r2SCAN+rVV10 predicts that Bi₄Se₄TeS [C2/m, No. 12] has a ⟨d⟩ from the Bi site to its 6 NNs of 2.990 angstrom.
r2SCAN gives Bi₄SnTe₄ [C2/m, No. 12] a ⟨d⟩ from the Bi site to its 6 NNs of 3.184 angstrom.
r2SCAN+rVV10 gives Bi2SnGeSb2Te8 [Pm] a ⟨d⟩ from the Bi site to its 6 NNs of 3.159 angstrom.
r2SCAN predicts that Sn₃Bi₂Se₃Te₃ [C2/m, No. 12] has a ⟨d⟩ from the Bi site to its 6 NNs of 3.061 angstrom.
r2SCAN gives Sr₂LuBiO₆ [C2/m, No. 12] a ⟨d⟩ from the Bi site to its 6 NNs of 2.103 angstrom.